Simulation summary

[r²SCAN+rVV10] CdAlSbSe [R3m]: density = 4.93 g/cm³, energy above competing phases = -15 meV/atom, cohesive energy = 3.16 eV/atom
[r²SCAN+rVV10] Ga3O3(AsO4) [R3m]: density = 5.22 g/cm³, energy above competing phases = 22 meV/atom, cohesive energy = 4.80 eV/atom
[DFT-r2SCAN] Ti6ZnGa [Pmm2]: density = 5.31 g/cm³, energy above competing phases = 109 meV/atom, cohesive energy = 4.18 eV/atom, states at Fermi level = 0.78 per eV per atom
[DFT-r2SCAN] CaBiO2Cl [P21/m]: density = 5.31 g/cm³, energy above competing phases = -63 meV/atom, cohesive energy = 4.50 eV/atom